Calculated properties

* substrate-free HfO$_{2}$ film with a thickness of 8 cation layers, cut parallel to the (011) plane of the polar Pca21 crystal, spontaneous polarization along c, positive termination takes up 2 OH⁻ and negative termination 2 H⁺, both per 37 Å²: r²SCAN+rVV10 (remark: not checked against measurements; it may have no barrier to the lower form; only metastable) effective coordination number (ECN) in cation layer 1, counting from the positively polarised face 5.6, effective coordination number (ECN) in cation layer 2, counting from the positively polarised face 6.5, effective coordination number (ECN) in cation layer 3, counting from the positively polarised face 6.6, effective coordination number (ECN) in cation layer 4, counting from the positively polarised face 6.9, effective coordination number (ECN) in cation layer 5, counting from the positively polarised face 7.0, effective coordination number (ECN) in cation layer 6, counting from the positively polarised face 6.8
* a free-standing (001) film of 2 cation layers cut from polar orthorhombic (Pca21) Hf0.5Zr0.5O2, polar axis c, Hf and Zr in alternate planes, with 2 × (O replaced by 2 F) on each face per 26 Å² cell, faces named by its polarization as cut: r²SCAN+rVV10 (remark: not checked against measurements; the film left that phase as it relaxed, and what it became depends on the search) effective coordination number (ECN) in cation layer 1, counting from the positively polarised face 6.9, effective coordination number (ECN) in cation layer 2, counting from the positively polarised face 6.9